Relaxed structures from a DFT study of Si on Zr's site next to Sr on Zr's site in ZrO2 (P21/c)

They can include metastable forms, forms that only their symmetry keeps from distorting, and reference structures, such as a clean host or a free molecule. Many lattices were held, and may come from another functional. Learned potentials proposed many of the starting structures, and made any amorphous part.

A supercell with the defect (48 O, 1 Si, 1 Sr and 22 Zr atoms, charge -2), relaxed in r2SCAN:
72
Lattice="-6.0151 5.2249 5.2704 -6.0151 -5.2249 5.2704 3.43 0 10.5114" pbc="T T T"
Si -2.226 -0.765 3.265
O -3.089 0.594 3.272
Zr -4.706 -2.862 4.128
Sr -4.498 2.374 4.079
O -2.857 -1.743 4.409
O -1.045 1.372 5.265
O -5.732 -1.3 5.387
O -5.914 4.036 5.512
O -0.536 -1.404 5.577
O -3.872 -3.541 5.986
O -3.81 1.653 6.23
Zr -2.16 -2.376 6.399
Zr -2.154 2.824 6.397
Zr -5.118 -4.929 6.804
Zr -0.007 0.218 6.764
Zr -5.083 0.252 6.818
O -3.416 -0.94 7.115
O -6.537 -3.714 7.682
O -1.525 1.32 7.844
O -6.626 1.468 7.802
O -6.229 -1.251 8.024
O -1.102 -1.351 8.068
O -6.644 4.075 8.223
O -9.46 0.971 8.609
O -4.319 -4.302 8.686
O 0.838 0.932 8.652
O -4.389 0.884 8.769
Zr -7.743 -0.177 9.023
Zr -2.681 -0.226 9.015
Zr 2.502 -0.236 8.973
Zr -5.606 -2.863 9.439
Zr -5.601 2.463 9.486
O -3.836 -1.746 9.73
O -3.878 3.538 9.777
O -8.845 -1.454 9.967
O -7.117 1.279 10.43
O -1.96 1.271 10.383
O -1.515 -1.283 10.636
O -6.483 -1.246 10.662
O -4.697 -3.606 11.291
O 0.407 1.645 11.283
O -4.755 1.683 11.302
Zr -3.092 -2.419 11.61
Zr -3.079 2.845 11.643
Zr -5.947 0.209 12.036
Zr -0.874 0.198 11.976
O 0.633 -1.295 12.314
O -4.27 -0.95 12.378
O -4.333 4.279 12.385
O -9.525 -0.965 12.487
O -2.409 1.227 12.917
O -2.387 -3.866 13.018
O -7.547 1.323 13.033
O -2.021 3.991 13.162
O -7.081 -1.342 13.273
O -1.921 -1.348 13.288
O -5.173 0.917 13.895
Zr -8.678 -0.239 14.26
Zr -3.472 -0.227 14.261
Zr -6.404 -2.851 14.683
Zr -6.426 2.347 14.658
O -4.709 -1.679 15.006
O -4.73 3.496 14.959
O -2.818 -3.922 15.596
O -2.9 1.166 15.732
O -7.982 1.254 15.662
O -7.512 -1.301 15.879
O -5.595 1.556 16.45
Zr -3.898 2.714 16.768
Zr -3.902 -2.355 16.889
Zr -6.858 0.194 17.304
O -5.198 -0.999 17.703

A supercell with the defect (48 O, 1 Si, 1 Sr and 22 Zr atoms, charge -2), relaxed in HSE06:
72
Lattice="-6.0151 5.2249 5.2704 -6.0151 -5.2249 5.2704 3.43 0 10.5114" pbc="T T T"
Si -2.238 -0.776 3.262
O -3.094 0.587 3.258
Zr -4.707 -2.865 4.125
Sr -4.502 2.376 4.081
O -2.868 -1.742 4.415
O -1.022 1.386 5.278
O -5.745 -1.301 5.391
O -5.93 4.046 5.522
O -0.543 -1.41 5.592
O -3.869 -3.544 5.975
O -3.801 1.64 6.223
Zr -2.163 -2.377 6.404
Zr -2.155 2.816 6.398
Zr -5.111 -4.917 6.8
Zr 0.004 0.22 6.767
Zr -5.08 0.254 6.825
O -3.421 -0.95 7.128
O -6.515 -3.697 7.673
O -1.51 1.315 7.843
O -6.614 1.473 7.8
O -6.24 -1.242 8.031
O -1.115 -1.355 8.076
O -6.66 4.068 8.232
O 0.847 0.943 8.64
O -9.463 0.966 8.606
O -4.311 -4.289 8.672
O -4.379 0.894 8.756
Zr -7.751 -0.179 9.026
Zr -2.681 -0.225 9.012
Zr 2.497 -0.238 8.971
Zr -5.597 -2.857 9.446
Zr -5.603 2.458 9.495
O -3.841 -1.732 9.746
O -3.89 3.55 9.788
O -8.828 -1.473 9.963
O -7.112 1.279 10.427
O -1.949 1.271 10.378
O -1.526 -1.281 10.643
O -6.485 -1.243 10.672
O -4.68 -3.619 11.277
O 0.411 1.639 11.272
O -4.75 1.67 11.288
Zr -3.094 -2.417 11.609
Zr -3.086 2.847 11.638
Zr -5.943 0.207 12.038
Zr -0.873 0.198 11.974
O 0.624 -1.307 12.315
O -4.277 -0.963 12.395
O -4.341 4.265 12.401
O -9.524 -0.961 12.486
O -2.399 1.228 12.909
O -2.374 -3.863 13.01
O -7.534 1.323 13.028
O -2.031 3.996 13.159
O -7.094 -1.346 13.28
O -1.932 -1.346 13.295
O -5.166 0.927 13.885
Zr -8.687 -0.24 14.256
Zr -3.478 -0.227 14.261
Zr -6.4 -2.852 14.688
Zr -6.421 2.344 14.66
O -4.717 -1.667 15.02
O -4.733 3.5 14.969
O -2.808 -3.921 15.587
O -2.899 1.164 15.736
O -7.971 1.254 15.654
O -7.526 -1.303 15.883
O -5.595 1.553 16.444
Zr -3.902 2.71 16.765
Zr -3.905 -2.349 16.889
Zr -6.857 0.193 17.304
O -5.2 -1 17.709

A supercell with the defect (48 O, 1 Si, 1 Sr and 22 Zr atoms, charge -2), relaxed in PBEsol:
72
Lattice="-6.0151 5.2249 5.2704 -6.0151 -5.2249 5.2704 3.43 0 10.5114" pbc="T T T"
Si -2.231 -0.762 3.262
O -3.112 0.602 3.273
Zr -4.712 -2.869 4.128
Sr -4.519 2.371 4.095
O -2.864 -1.753 4.411
O -1.036 1.373 5.274
O -5.734 -1.299 5.385
O -5.915 4.042 5.512
O -0.535 -1.4 5.574
O -3.874 -3.53 5.99
O -3.809 1.66 6.242
Zr -2.154 -2.37 6.4
Zr -2.144 2.827 6.397
Zr -5.112 -4.918 6.802
Zr -0.005 0.223 6.769
Zr -5.087 0.258 6.823
O -3.413 -0.935 7.116
O -6.537 -3.716 7.686
O -1.521 1.32 7.847
O -6.625 1.463 7.808
O -6.225 -1.257 8.025
O -1.1 -1.353 8.067
O -6.643 4.054 8.214
O -9.468 0.953 8.623
O -4.32 -4.307 8.689
O 0.838 0.924 8.657
O -4.389 0.879 8.774
Zr -7.738 -0.184 9.022
Zr -2.68 -0.233 9.013
Zr 2.505 -0.242 8.972
Zr -5.605 -2.865 9.443
Zr -5.602 2.452 9.493
O -3.836 -1.75 9.731
O -3.875 3.531 9.768
O -8.821 -1.498 9.939
O -7.119 1.276 10.435
O -1.962 1.271 10.382
O -1.518 -1.28 10.631
O -6.477 -1.242 10.665
O -4.693 -3.601 11.295
O -4.756 1.688 11.308
O 0.401 1.657 11.287
Zr -3.089 -2.412 11.611
Zr -3.075 2.851 11.639
Zr -5.948 0.214 12.043
Zr -0.885 0.207 11.975
O 0.629 -1.28 12.294
O -4.268 -0.945 12.379
O -4.329 4.284 12.381
O -9.505 -0.944 12.465
O -2.416 1.229 12.918
O -2.387 -3.866 13.019
O -7.544 1.326 13.037
O -2.018 3.988 13.158
O -1.921 -1.351 13.285
O -7.078 -1.345 13.276
O -5.177 0.906 13.908
Zr -8.674 -0.243 14.257
Zr -3.47 -0.236 14.264
Zr -6.405 -2.858 14.686
Zr -6.427 2.342 14.662
O -4.704 -1.691 15
O -4.722 3.484 14.953
O -2.817 -3.924 15.599
O -2.907 1.162 15.743
O -7.982 1.251 15.662
O -7.514 -1.298 15.877
O -5.604 1.574 16.463
Zr -3.897 2.722 16.775
Zr -3.898 -2.349 16.89
Zr -6.861 0.2 17.304
O -5.183 -0.976 17.686

A supercell with the defect (48 O, 1 Si, 1 Sr and 22 Zr atoms, charge -2), relaxed in RPBE:
72
Lattice="-6.0151 5.2249 5.2704 -6.0151 -5.2249 5.2704 3.43 0 10.5114" pbc="T T T"
Si -2.212 -0.742 3.267
O -3.097 0.615 3.293
Zr -4.705 -2.863 4.129
Sr -4.511 2.37 4.09
O -2.852 -1.745 4.402
O -1.065 1.35 5.252
O -5.721 -1.298 5.384
O -5.898 4.033 5.508
O -0.533 -1.396 5.565
O -3.878 -3.531 6.002
O -3.822 1.666 6.251
Zr -2.157 -2.371 6.4
Zr -2.149 2.822 6.396
Zr -5.121 -4.929 6.806
Zr -0.012 0.219 6.763
Zr -5.088 0.253 6.819
O -3.408 -0.929 7.102
O -6.566 -3.731 7.691
O -1.534 1.321 7.843
O -6.635 1.467 7.805
O -6.217 -1.265 8.021
O -1.088 -1.351 8.064
O -6.619 4.076 8.218
O -9.465 0.958 8.627
O -4.331 -4.318 8.702
O 0.83 0.917 8.669
O -4.4 0.867 8.789
Zr -7.738 -0.185 9.021
Zr -2.682 -0.231 9.016
Zr 2.508 -0.238 8.973
Zr -5.616 -2.873 9.439
Zr -5.603 2.459 9.485
O -3.827 -1.767 9.71
O -3.869 3.521 9.754
O -8.835 -1.48 9.944
O -7.128 1.274 10.434
O -1.973 1.273 10.385
O -1.504 -1.279 10.632
O -6.472 -1.25 10.66
O -4.712 -3.589 11.309
O -4.763 1.698 11.321
O 0.401 1.657 11.296
Zr -3.09 -2.413 11.609
Zr -3.074 2.85 11.642
Zr -5.952 0.213 12.035
Zr -0.88 0.208 11.978
O 0.651 -1.259 12.293
O -4.26 -0.935 12.359
O -4.32 4.297 12.364
O -9.513 -0.954 12.465
O -2.42 1.234 12.924
O -2.398 -3.863 13.022
O -7.559 1.324 13.037
O -2.007 3.986 13.165
O -7.068 -1.345 13.27
O -1.907 -1.347 13.284
O -5.183 0.902 13.913
Zr -8.674 -0.242 14.257
Zr -3.47 -0.231 14.261
Zr -6.404 -2.856 14.682
Zr -6.427 2.344 14.66
O -4.716 3.48 14.939
O -4.7 -1.694 14.987
O -2.826 -3.924 15.601
O -2.91 1.162 15.735
O -7.992 1.251 15.665
O -7.502 -1.297 15.875
O -5.602 1.574 16.47
Zr -3.892 2.722 16.772
Zr -3.898 -2.355 16.889
Zr -6.862 0.198 17.303
O -5.187 -0.985 17.683
